formula, space group, theory, bulk modulus B [GPa]
F11Ni6O, P1, r2SCAN+U, 123